First-principles data

With Stillinger-Weber (force field), we obtain for ordered Zn0.5Cd0.5S [Pmc21, #26] an energy of mixing from CdS and ZnS in the P63mc structure of 13.35 meV/atom.
With Stillinger-Weber (force field), we obtain for ZnCd3S4 [P63mc] an energy of mixing from CdS and ZnS in the P63mc structure of 11.68 meV/atom.